Calculated properties

Q: What does HSE06 + spin-orbit coupling give for the magnesium sulfide/InₓGa₁₋ₓAs (x = 0.125) interface, pseudomorphic on Ge(110)?
A: The hole barrier from the first layer into the second is -2.74 eV, the calculated first layer's gap is 4.53 eV and the calculated second layer's gap is 1.11 eV.

Q: What does HSE06 + spin-orbit coupling give for the gallium nitride/InₓGa₁₋ₓN (x = 0.25) interface, pseudomorphic on In₀.₂₅Ga₀.₇₅N(0001) (remark: this method failed a lab check: barrier for holes)?
A: The hole barrier from the first layer into the second is -0.0702 eV.

Q: What does a dielectric-dependent hybrid + spin-orbit coupling give for NaTaO3/SrHfO3 on KTaO3(001)?
A: The hole barrier from the first layer into the second is 0.242 eV, the calculated first layer's gap is 4.06 eV and the calculated second layer's gap is 6.31 eV.

Task: estimate the HSE06 + spin-orbit coupling result for the InₓAl₁₋ₓN (x = 0.125)/AlₓGa₁₋ₓN (x = 0.3125) interface, pseudomorphic on In₀.₁₂₅Ga₀.₈₇₅N(0001) (remark: this method failed a lab check: barrier for holes).
Answer: hole barrier from the first layer into the second -0.229 eV

Q: What does HSE06 + spin-orbit coupling give for the AlₓGa₁₋ₓN (x = 0.25)/AlₓGa₁₋ₓN (x = 0.375) interface, pseudomorphic on ZnO(101̄0) (remark: this method failed a lab check: barrier for holes)?
A: The hole barrier from the first layer into the second is 0.0714 eV.

Task: estimate the a dielectric-dependent hybrid + spin-orbit coupling result for the lanthanum scandate/potassium niobate interface, pseudomorphic on KNbO₃(001).
Answer: hole barrier from the first layer into the second -0.103 eV, calculated first layer's gap 6.20 eV and calculated second layer's gap 2.89 eV

Task: estimate the a dielectric-dependent hybrid + spin-orbit coupling result for the potassium niobate/potassium metaantimonate interface, pseudomorphic on SrTiO₃(001).
Answer: hole barrier from the first layer into the second 0.371 eV, calculated first layer's gap 2.98 eV and calculated second layer's gap 1.44 eV

Q: What does HSE06 + spin-orbit coupling give for the Zn₀.₆₂₅Mg₀.₃₇₅S₀.₉₃₇₅Te₀.₀₆₂₅/AlₓGa₁₋ₓAs (x = 0.6875) interface, pseudomorphic on GaAs(110)?
A: The hole barrier from the first layer into the second is -1.15 eV, the calculated first layer's gap is 2.84 eV and the calculated second layer's gap is 1.95 eV.

Task: estimate the HSE06 + spin-orbit coupling result for the indium phosphide/Hg₀.₃₇₅Zn₀.₆₂₅S₀.₀₆₂₅Se₀.₉₃₇₅ interface, pseudomorphic on InP(110).
Answer: hole barrier from the first layer into the second 0.126 eV, calculated first layer's gap 1.38 eV and calculated second layer's gap 1.09 eV

Task: estimate the a dielectric-dependent hybrid + spin-orbit coupling result for β-Al0.5In0.25Ga1.25O3/β-In0.25Ga1.75O3 on β-Al0.5In0.25Ga1.25O3(010) (remark: this method failed a lab check: barrier for holes).
Answer: hole barrier from the first layer into the second 0.122 eV

Q: What does HSE06 + spin-orbit coupling give for the AlₓGa₁₋ₓN (x = 0.4375)/aluminum nitride interface, pseudomorphic on Al₀.₄₃₇₅Ga₀.₅₆₂₅N(0001) (remark: this method failed a lab check: barrier for holes)?
A: The hole barrier from the first layer into the second is 0.277 eV.

Task: estimate the a dielectric-dependent hybrid + spin-orbit coupling result for β-In0.25Ga1.75O3/β-Al0.25In0.5Ga1.25O3 on β-Ga2O3(010) (remark: this method failed a lab check: barrier for holes).
Answer: hole barrier from the first layer into the second -0.170 eV